[r²SCAN+rVV10] La₄IrS₃ [I4/mmm]: mean atomic volume = 26 A^3/atom
[DFT (r2SCAN)] Co₂PdGa₃ [P4/mmm]: plasma energy = 5.84 eV, r.m.s. Fermi speed = 6.84 ×10⁵ m/s, λ × ρ_0 = 10.4 ×10⁻¹⁶ Ω m², plasma frequency along the direction where it is lowest = 4.85 eV, plasma frequency along the direction where it is highest = 6.28 eV, best-axis ρλ = 8.80 ×10⁻¹⁶ Ω m²
[DFT (r2SCAN)] Cu₆InGe [P6̄m2]: interband imaginary permittivity ε″ at 3 eV = 7.7, interband imaginary permittivity ε″ at 5 eV = 7.2
[DFT (r2SCAN)] CaAlGe [P6̄m2]: interband imaginary permittivity ε″ at 3 eV = 17, interband imaginary permittivity ε″ at 5 eV = 6.8